Calculated properties

the Ca-Zr-Pt-Sn compound CaZrPt2Sn (space group I-4m2) was studied in PBEsol, where its average volume per atom equals 21.6 A^3/atom. KMgTeI (space group P3m1) was studied in PET-OMAD-S (machine-learned potential), where its average volume per atom equals 37.2 A^3/atom.